Calculated properties

Compound & Symmetry & Case & Functional & Remark & Result \\
\hline
WSSe (S-W-Se upward) sliding atop WSSe (Se-W-S upward) from AbA BcB to AbA CaC stacking & - & ε$_{biaxial}$ = +2%, registry given bottom first, anions in caps & rev-vdW-DF2 & the same calculation in r2SCAN+rVV10 missed its lab check; sensitive to the choice of valence shells & width of a shear domain wall in the Frenkel–Kontorova model 3.75 nm \\
YAl3N4 & Cm & Nb on Al's site, an ordered alloy, on the 2a site with 4 N neighbours at a mean 1.95 Å & r²SCAN & - & d$_{min}$(Nb–N), q = +2 1.90 angstrom; Δr(Nb) from the lattice site, q = +2 0.15 angstrom; d$_{min}$(Nb–N), q = +1 2.01 angstrom; Δr(Nb) from the lattice site, q = +1 0.24 angstrom; d$_{min}$(Nb–N), q = 0 2.07 angstrom; Δr(Nb) from the lattice site, q = 0 0.27 angstrom \\
gas-phase dissociative electron attachment e⁻ + Te(NEt2)(OH) → Te(NEt2) + OH⁻ & - & - & r2SCAN-D4//ωB97X-D3(BJ) & not checked against measurements & thermodynamic energy threshold E$_{thr}$ at 0 K 0.97 eV \\
zirconium orthosilicate & I4$_1$/amd & point defect v$_\text{Si}$, spin magnetic moments of 1 and 0 μB in charge states -3 and -4, respectively & HSE06 & one charge is never the lowest (negative U); the carrier changes its orbital on the way; from an extrapolated curve; such barriers missed their lab check, and real ones can be far lower & classical hole-capture energy barrier from the crossing of the configuration-coordinate curves, initial charge -4 0.28 eV \\
α-cristobalite SiO$_2$(101) (Si-H density 4.9 nm⁻²) & - & surface Si atom (bonded to 3 O, and to O of the adsorbate; 0.1 Å below the adsorbate-free surface's top heavy atom; one of 2 alike) beside reacted O3 (split into OH (with H from the slab, on Si) and HO2 (with H from the slab, on Si)), adsorbate coverage of 0.61 per nm² & HSE06 ΔSCF on r2SCAN+rVV10 geometries & its lab check passed, but had no case like this; other products may be lower & Si 2p3/2 core ionization energy (relative to the vacuum level of the surface with no adsorbate, calibrated using one experimental peak) 108.29 eV; XPS chemical shift of Si 2p3/2 from the substrate component -0.06 eV \\
Ta self-diffusion along the Σ3 (111)[1-10] symmetric tilt grain boundary in bcc Ta & - & - & RPBE & the same calculation in r2SCAN missed its lab check & VFE of Ta 0.47 eV \\
monoclinic HfO2 & P21/c & F on O's site next to Lu on Hf's site, charge 0, on the O site with 3 Hf at 2.04 to 2.14 Å, atom: Lu with 6 O at 2.13 to 2.31 Å and 1 F at 2.22 Å, part of the defect & r2SCAN ΔSCF & such values missed their lab check, which had only other elements & Lu 4d XPS chemical shift vs. Lu on the Hf site (q = -1) 0.54 eV; initial-state Lu 4d binding-energy shift with respect to the Lu_Hf defect with charge -1 0.48 eV; final-state contribution to the Lu 4d core-level shift relative to Lu on the Hf site in charge state -1 0.06 eV \\
bare Ir(111) & - & band of the antisymmetric C-H stretch of CH2 bonded to C and Zn (mixed with the antisymmetric C-H stretch of CH3 bonded to C; one mode per cell) at the reacting site after the step ZnEt2 → ZnEt* + Et*, 1.0 nm² cell & PBEsol & not checked against measurements; the product may have lower forms & infrared intensity per cell for polarization perpendicular to the surface 0.0 km/mol \\
vacant O site in amorphous In–Hf oxide (In:Hf = 5:1) & - & sample of 20 electron-trapping sites, Fermi energy at the conduction band edge & DD-PBE0 & a learned potential made the glass; not checked against measurements & percentage of sites favoring the +2 charge state energetically 65 %; percentage of sites favoring the 0 charge state energetically 35 % \\
aqueous conversion of [Zn(C7H4O3)(H2O)4] (octahedral, singlet, ligand bound by 1 carboxyl O and 1 phenolic O) to [Zn(C7H4O3)(H2O)3] (trigonal bipyramidal, singlet, ligand bound by 1 carboxyl O and 1 phenolic O) & - & balanced by liquid water; ligand, in any protonation state: salicylate & PBE0-D3(BJ)/SMD//B3LYP-D4 with no outer waters & not checked against measurements & Gibbs energy change under standard-state conditions at 25 °C -5.9 kJ/mol \\
Ge(110) with a monolayer of H (one on each outermost Ge atom) & - & etch step (*Ge)(*GeH)2GeH + NF2(g) → (*Ge)(*GeH)2Ge• + NHF2(g) (NF2• taking H), 1.36 nm² slab model & RPBE//r2SCAN+rVV10 & r2SCAN+rVV10 missed its lab check on barriers; semilocal DFT tends to lower or remove radicals' barriers & activation energy from the adsorbed state 0.21 eV; transition state energy E$_{TS}$ referenced to the free reactants 0.28 eV; reverse barrier from the adsorbed products 0.51 eV; overall activation barrier including desorption (largest uphill energy difference from any state to a later one) 0.28 eV \\
amorphous multicomponent oxide with In, Ga and Zn cations in a mole ratio of 2:1:3 & - & Ga atom (bonded to 5 O; 3.62 Å from the defect) at an O vacancy (charge 0; the missing O was bonded to 1 In and 2 Zn; nearest metals Zn at 1.2 Å, In at 1.8 Å, Zn at 2.5 Å, Zn at 3.3 Å and Zn at 3.3 Å) & r²SCAN & not checked against measurements; a learned potential made the glass; with the core hole its sign may differ & initial-state Ga 1s core-level binding energy shift relative to the Ga average in the defect-free film 0.24 eV; Ga 1s BE shift (initial state only, same atom, defective minus pristine) 0.07 eV \\
CHC adsorbed on Ru/Si-terminated CsCl-type RuSi(110) precovered with 9.3 SiCl per nm² & - & lateral cell area: 0.97 nm² & rev-vdW-DF2 & the surface itself rearranges; the layer rearranges into a lower form than its reference & q$_{Bader}$(ads) -1.80 e; work function shift upon adsorption -0.13 eV; upper end of the adsorbate's harmonic vibrational spectrum 3045 cm⁻¹ \\
dinickel silicide & Pnma & point defect Ca$_\text{Si}$ & RPBE on r2SCAN geometries & not checked against measurements & dissolution energy of Ca with elemental bulk Ca and Si as reference states 2.64 eV \\
Ta(CH$_3$)$_3$Cl$_2$* → Ta(CH$_3$)$_2$Cl$_2$* + CH$_3$* on Al$_3$Ta(110) with Al termination and a C$_2$H$_5$ precoverage of 5.0 per nm² & - & lateral cell area: 1.4 nm² & harmonic transition-state theory on RPBE//rev-vdW-DF2 & the barrier may be too high, as the path starts above the reactants' lowest state; a lower path may have been missed; may be too fast, as any rise to the separated fragments isn't counted; DFT didn't follow the whole path & log10(s$_r$) at 300 °C, with s$_r$ the reactive sticking coefficient without blocking by the layer -27.9 \\
tungsten & Im$\bar{3}$m & unsupported (110) film with a thickness of 1.12 nm, made, 5-atomic-layer slab, ordered F adsorption on the top side at a coverage of 7 × 10¹⁴ atoms/cm², conduction along [001] at 300 K & PBEsol + non-self-consistent spin-orbit coupling on rescaled r2SCAN geometries & not checked against measurements & Sharvin conductance per unit width 12.8 G₀/nm; ballistic conductance normalised to cross-sectional area 0.890 ×10¹⁵ S/m²; conductance per unit cross section relative to bulk in the ballistic limit 0.999; conductivity normalised by its bulk value at the same constant τ 0.772; ballistic conductance normalised by that of the bare film for the same transport direction 0.793 \\
H$_3$O⁺-assisted hydrolysis of the Ge–N bond of GeF$_3$-NH$_2$ (a model cluster for the oxidized germanium nitride surface) in water & - & 3 additional explicit water molecules, 1 M etchant, associative mechanism & DLPNO-CCSD(T)/CBS//B3LYP-D4 plus ωB97M-V/SMD solvation & this method missed its lab check; in ωB97M-V/SMD it lies below a neighboring minimum, so is no barrier from that side & ΔG of TS2 vs. separated reactants (H transfer, 25 °C) 23.2 kJ/mol \\
gaseous Mo(C4H6) & - & name: (butadiene)molybdenum & binary-encounter-Bethe (BEB) theory on G0W0 levels//ωB97X-D3(BJ) & not checked against measurements; a ground state's spin is unsure & maximum total electron-impact ionization cross section 20.1 Å²; energy of the electron-impact ionisation cross-section maximum 63 eV \\
tetragonal P4mm PbZr$_{0.5}$Ti$_{0.5}$O$_3$(001) slab between two Co-terminated CoAl(001) contacts held at the same potential & - & 17 cation planes thick, ending in PbO, ordered alloy, CsCl-type CoAl strained to fit the film, abrupt single-domain model & PBEsol on r2SCAN+rVV10 geometries & the same calculation in HSE06 missed its lab check; sensitive to spin & Φ$_n$ (P pointing away from the interface) 1.06 eV; E$_C$ − E$_F$ at the interface that the polarisation points towards 0.32 eV; E$_F$ − E$_V$ at the interface that the polarisation points away from 1.33 eV; hole barrier height for polarization directed toward the interface 2.08 eV \\
gallium(III) arsenide & - & B$_\text{Ga}$–Te$_\text{As}$ pair, charge +1, atom: As with 1 B at 2.15 Å and 3 Ga at 2.49 to 2.50 Å, 2.1 Å from the defect & HSE06 ΔSCF on r2SCAN geometries & such values missed their lab check; one k-point can split like atoms by about 0.3 eV & As 3d core-level shift relative to the perfect crystal 0.50 eV \\
amorphous In-Zn mixed oxide with a molar In-to-Zn ratio of 1:2 & - & Zn atom (neighbours O at 1.94, 1.97 and 2.02 Å; H at 1.68 Å; nearest metal Zn at 2.94 Å; 1.68 Å from the defect) at an O vacancy holding one H (charge +1; as H on metal; the missing O was bonded to 2 In and 2 Zn; nearest metals Zn at 1.9 Å, In at 2.3 Å, Zn at 2.6 Å, In at 2.7 Å and Zn at 3.1 Å) & HSE06 ΔSCF on r2SCAN geometries & not checked against measurements; a learned potential made the glass; without the cell's charged background, about 0.2 eV higher per unit of positive charge & Zn 2p core-level binding energy shift relative to the Zn average in the defect-free film 0.49 eV \\
ScBr$_3$ + SiH$_2$Cl$_2$ → ScHBr$_2$ + SiHBrCl$_2$ ligand-exchange transition state in the gas phase & - & reaction step 1 of 2 on the singlet potential energy surface & ωB97X-D3(BJ) & - & scissile Sc–Br bond distance 2.60 angstrom; Mayer bond order of the Sc–Br bond broken in the reaction 0.62; scissile Si–H bond distance 1.54 angstrom; Mayer bond order of the Si–H bond broken in the reaction 0.68; Sc-H internuclear distance for the bond formed in going from reactants to products 2.04 angstrom; Sc-H Mayer bond order (bond formed by the reaction) 0.23 \\
amorphous In-Ga mixed oxide with a molar In-to-Ga ratio of 1:5 & - & Ga atom (bonded to 4 O; to 5 O without the defect; 2.47 Å from the defect) at an O vacancy holding one H (charge +1; as H on metal; the missing O was bonded to 4 Ga; nearest metals Ga at 1.9 Å, Ga at 2.1 Å, Ga at 2.5 Å, Ga at 2.7 Å and Ga at 3.0 Å) & r²SCAN & such values missed their lab check; a learned potential made the glass; the structure isn't a minimum in HSE06; includes a lasting rearrangement of the glass & nuclear quadrupole coupling constant C_Q of ⁷¹Ga 11.5 MHz; asymmetry parameter η of the electric field gradient tensor 0.71 \\
gallium(III) nitride & - & Fe$_\text{Ga}$–Ge$_\text{Ga}$ pair, charge +1, spin 5/2, about Cs symmetry, nucleus: Ga with 4 N at 1.94 to 1.95 Å, 3.19 Å from the atom with the most spin, mean of 2 alike & r2SCAN on HSE06 geometries & - & e²qQ/h for ⁶⁹Ga -2.70 MHz; ∫(ρ↑ − ρ↓) dV over the atom's Voronoi cell 0.011 electrons \\